First-principles data

1. hexagonal tungsten molybdenum sulfide (WMo2S6) (P-6m2, #187): rev-vdW-DF2 calculated band gap 0.94 eV
2. monoclinic benzene (C6H6) (P21/c, #14), at 3 gigapascals: HSE06+D3 calculated band gap 4.99 eV
3. orthorhombic intermetallic ZrTiMn2Co2 (Imm2, #44): PBEsol+DMFT calculated band gap 0.00 eV
4. Rh2Cu3 (R-3m): OFR2 calculated band gap 0.00 eV
5. tetragonal intermetallic ZrNb2Mn (P4/mmm, #123), under uniaxial strain of +4.5% in the [110] direction: HSE06 calculated band gap 0.00 eV
6. triclinic strontium calcium titanium oxide (SrCaTi4O10) (P1, #1), -3% biaxial strain in (100), no Poisson relaxation: HSE06 calculated band gap 4.51 eV
7. C3H9ISn (P21/m): LDA calculated band gap 3.40 eV
8. orthorhombic barium calcium tin oxide (BaCaSnO4) (Cmc21, #36): r²SCAN0 calculated band gap 5.39 eV
9. monoclinic C6H2F4O2 (P21/c, #14), at 1 gigapascals: rVV10 calculated band gap 2.65 eV
10. ThZrTiO6 (Cm), +1.6% uniaxial strain along [100], other dimensions held: HSE06 calculated band gap 4.97 eV
11. P3Se4 (R-3m): rVV10 calculated band gap 0.00 eV
12. rhombohedral intermetallic Nb2Co3Zn2 (R-3m, #166), spin polarization neglected: LDA calculated band gap 0.00 eV
13. Cu4ZnHgSn2Se6Te2 (Cm), +1.5% uniaxial strain along [010]: r2SCAN calculated band gap 0.00 eV
14. 3R-InSe, under uniaxial strain of +2% in the [1-100] direction: HSE06+D3 calculated band gap 1.06 eV; vs lab value: unstrained InSe (γ, R3m): band gap = 1.29 eV
15. trigonal Ga6Al2Se5S3 (P3m1, #156): HSE06+D3 calculated band gap 1.88 eV
16. orthorhombic CClF3 (Cmc21, #36), at 1.5 gigapascals: HSE06+D3 calculated band gap 8.78 eV
17. monoclinic strontium lutetium bismuth oxide (Sr2LuBiO6) (C2/m, #12): HSEsol calculated band gap 3.42 eV
18. full-Heusler YPd2Sb: sX-LDA calculated band gap 0.00 eV
19. orthorhombic Tl2FeFCl3 (Immm, #71): HSE06 (remark: not the ground state) calculated band gap 2.63 eV
20. Hf4PtSe6Te4 (P3m1): OFR2 calculated band gap 0.00 eV
21. orthorhombic barium tin oxide (Ba3Sn2O7) (Cmmm, #65): HSE06 calculated band gap 3.46 eV
22. scheelite-type BaWO4 (I41/a), +1% biaxial strain in the (100) plane: HSE06 calculated band gap 6.33 eV
23. tetragonal NaCuPS4 (I-4, #82): r2SCAN calculated band gap 0.29 eV
24. trirutile-type Li2TiF6, biaxially strained by +0.8% in the (100) plane: HSE12 calculated band gap 7.34 eV